Computed values

wurtzite AlN (space group P63mc), Hf on Al's site next to a vacancy of N, charge -2, atom: Al with 3 N at 1.97 to 1.98 Å, 1.8 Å from the defect by r2SCAN (remark: the vacancy's electrons may be shared out unevenly) => ground-state Bader charge of Al 1.48 e, change in Al Bader charge relative to the perfect crystal -0.92 e